* Sr2RuFeO6 (C2/m): BEEF-vdW computed band gap 0.0 eV
* Y$_6$WO$_{12}$ (R$\bar{3}$, no. 148), +2% uniaxial strain along [0001]: LDA computed band gap 3.2 eV